compound	symmetry	functional	incompressibility [GPa]
Pd12Cu6Sn	R-3, rhombohedral	r2SCAN	173